Task: estimate the r2SCAN result for La3 O9 Re2 [P-1, #2].
Answer: bulk modulus B0 144 GPa